When KBeN (Cmce) is calculated with DFT (PBEsol) (remark: doubtful), the directional harmonic mean hole mass ⟨1/mh*⟩⁻¹ is 1.164 m_0.
When CdSnO3 (R-3c) is calculated with DFT (r2SCAN), the directional harmonic mean hole mass ⟨1/mh*⟩⁻¹ is 2.107 m_0 and the E − E(R-3) is 24.44 meV per atom.